Simulation summary

Within DFT (PBEsol), the [010]-oriented step edge on the (100) face of Co [#225] (unreconstructed, one layer high, from the vicinal (301) surface with terraces 5.2 Å wide) (remark: the same calculation in r2SCAN+rVV10 missed its lab check) is found to have a ledge formation energy per edge repeat unit of 399 meV and a step formation energy β per unit length of 115.3 meV/Å.